Computed values

## elemental silicon-I, arsenic at a substitutional site next to an interstitial fluorine atom, charge +1, spin 1/2, about Cs symmetry, nucleus: Si with 4 Si at 2.34 to 2.35 Å, 5.59 Å from the atom with the most spin
DD-PBE0 on HSE06 geometries results
remark: this charge is never the stable one; probably depends on the cell's size
net unpaired spin inside the atomic Voronoi polyhedron: 0.012 electrons